{"compound": "MgO", "space_group": "Fm-3m", "system": "N on O's site next to N on O's site, charge +1, spin 1/2, about D2h symmetry, nucleus: O with 6 Mg at 2.06 to 2.15 Å, 3.35 Å from the atom with the most spin, mean of 8 alike", "method": "r²SCAN on HSE06 geometries", "remark": "this charge is never the stable one", "¹⁷O nuclear quadrupole coupling e²Qq/h [MHz]": -0.71, "local spin population from Voronoi analysis [electrons]": 0.002}
{"compound": "monoclinic HfO2", "space_group": "P21/c", "system": "Nb on Hf's site next to Sc on Hf's site, charge +1, spin 1/2, about C1 symmetry, nucleus: O with 2 Hf at 2.04 Å and 1 Sc at 2.13 Å, 2.71 Å from the atom with the most spin", "method": "r²SCAN on HSE06 geometries", "¹⁷O nuclear quadrupole coupling e²Qq/h [MHz]": 1.24, "local spin population from Voronoi analysis [electrons]": 0.077}
{"compound": "HfZrO4", "space_group": "Pc", "system": "La on Hf's site next to a vacancy of O, polar orthorhombic phase, Hf and Zr in alternate (001) planes, charge 0, spin 1/2, on the O site with 2 Hf and 1 Zr at a mean 2.11 Å, about C1 symmetry, nucleus: O with 1 Hf at 2.10 Å, 2 Zr at 2.13 to 2.26 Å and 1 La at 2.49 Å, 5.95 Å from the atom with the most spin", "method": "HSE06", "remark": "the sign means little, as η is near 1", "¹⁷O nuclear quadrupole coupling e²Qq/h [MHz]": -1.40, "asymmetry parameter η": 0.97}
{"compound": "m-zirconia", "system": "complex of a N-on-O substitution and a Si-on-Zr substitution, charge +2, spin 1/2, on the O site with 3 Zr at a mean 2.09 Å, about C1 symmetry, nucleus: O with 3 Zr at 2.05 to 2.15 Å, 2.69 Å from the atom with the most spin", "method": "HSE06", "remark": "the sign means little, as η is near 1", "¹⁷O nuclear quadrupole coupling e²Qq/h [MHz]": 0.88, "asymmetry parameter η": 0.92}
{"compound": "zircon-type ZrSiO4", "system": "complex of H at an interstitial site and H at an interstitial site, charge -1, spin 1/2, about C1 symmetry, nucleus: O with 1 Si at 1.61 Å and 2 Zr at 2.18 to 2.27 Å, 2.27 Å from the atom with the most spin", "method": "r²SCAN on HSE06 geometries", "remark": "this charge is never the stable one", "¹⁷O nuclear quadrupole coupling e²Qq/h [MHz]": 3.09, "local spin population from Voronoi analysis [electrons]": 0.021}
{"compound": "alpha-Al2O3", "space_group": "R-3c", "system": "F on O's site next to N on O's site, charge -1, spin 1/2, about C1 symmetry, nucleus: O with 4 Al at 1.83 to 1.95 Å, 1.88 Å from the atom with the most spin", "method": "r²SCAN on HSE06 geometries", "remark": "this charge is never the stable one", "¹⁷O nuclear quadrupole coupling e²Qq/h [MHz]": 2.43, "local spin population from Voronoi analysis [electrons]": 0.052}
{"compound": "IGZO", "space_group": "#10", "system": "complex of a Li-on-Zn substitution and Zn on the Ga site, Ga and Zn ordered in rows, charge -1, spin 1/2, about C1 symmetry, nucleus: O with 1 Li at 1.95 Å and 2 Zn at 1.97 to 2.01 Å, with the most spin", "method": "r²SCAN on HSE06 geometries", "¹⁷O nuclear quadrupole coupling e²Qq/h [MHz]": -13.6, "local spin population from Voronoi analysis [electrons]": 0.807}
{"compound": "hafnon (hafnium silicate)", "system": "Cu-on-Hf substitution, charge -2, spin 1/2, about C2v symmetry, nucleus: O with 1 Si at 1.61 Å, 1 Cu at 2.11 Å and 1 Hf at 2.17 Å, 2.11 Å from the atom with the most spin, mean of 2 alike", "method": "r²SCAN on HSE06 geometries", "remark": "the sign means little, as η is near 1", "¹⁷O nuclear quadrupole coupling e²Qq/h [MHz]": 3.10}
{"compound": "rutile germanium dioxide", "space_group": "#136", "system": "Cr-on-Ge substitution, charge -1, spin 3/2, about D2h symmetry, nucleus: O with 3 Ge at 1.86 to 1.92 Å, 3.46 Å from the atom with the most spin, mean of 4 alike", "method": "r²SCAN on HSE06 geometries", "¹⁷O nuclear quadrupole coupling e²Qq/h [MHz]": 7.78, "local spin population from Voronoi analysis [electrons]": 0.002}
{"compound": "wurtzite zinc oxide", "space_group": "#186", "system": "complex of a N-on-O substitution and a Na-on-Zn substitution, charge -1, spin 1/2, about C3v symmetry, nucleus: O with 4 Zn at 1.96 to 2.01 Å, 3.01 Å from the atom with the most spin, mean of 3 alike", "method": "r²SCAN on HSE06 geometries", "¹⁷O nuclear quadrupole coupling e²Qq/h [MHz]": 0.43, "local spin population from Voronoi analysis [electrons]": 0.026}
{"compound": "anatase titanium dioxide", "space_group": "#141", "system": "Co-on-Ti substitution, charge 0, spin 1/2, about C2v symmetry, nucleus: O with 3 Ti at 1.93 to 1.98 Å, 3.83 Å from the atom with the most spin, mean of 4 alike", "method": "r²SCAN on HSE06 geometries", "remark": "a lower, rearranged state exists", "¹⁷O nuclear quadrupole coupling e²Qq/h [MHz]": -1.02, "local spin population from Voronoi analysis [electrons]": 0.008}
{"compound": "β-gallium oxide", "system": "complex of an In-on-Ga substitution and the Ga vacancy, charge -1, spin 1, on the Ga site with 4 O at a mean 1.84 Å and the Ga site with 6 O at a mean 2.00 Å, about Cs symmetry, nucleus: O with 4 Ga at 1.87 to 2.10 Å, 9.73 Å from the atom with the most spin, mean of 2 alike", "method": "r²SCAN on HSE06 geometries", "¹⁷O nuclear quadrupole coupling e²Qq/h [MHz]": -2.15, "local spin population from Voronoi analysis [electrons]": 0.032}